DFT results

Compound & System & Functional & Remark & Mean energy of the minority-spin Cd p level in the conduction band (above the valence band edge) [eV] & Bottom of the minority-spin Cd p level in the conduction band (above the valence band edge) [eV] & Top of the minority-spin Cd p level in the conduction band (above the valence band edge) [eV] & Filling of the minority-spin Cd p level in the conduction band [%] & Share on Cd of the minority-spin Cd p level in the conduction band [%] \\
\hline
3C-SiC (F-43m) with Cd on 3.12% of the C sites (1.5×10²¹ cm⁻³) & periodic array of neutral dopants, at the undoped r2SCAN lattice, no spin-orbit coupling & DFT-r2SCAN & not checked against measurements; its carriers are neither clearly free nor bound & 2.60 & 2.44 & 2.86 & 0.0 & 28 \\